Calculated properties

Within a constant relaxation time in r2SCAN with spin-orbit coupling, As3 P1 Si2 Zn2 (Fmm2) (temperature: 300, doping: 18) is found to have a Seebeck coefficient at room temperature and an electron concentration of 10¹⁸ cm⁻³ in the constant relaxation time approximation of -338 uV/K and a p-type Seebeck coefficient S at 10¹⁸ cm⁻³ and 300 K (CRTA) of 413 uV/K.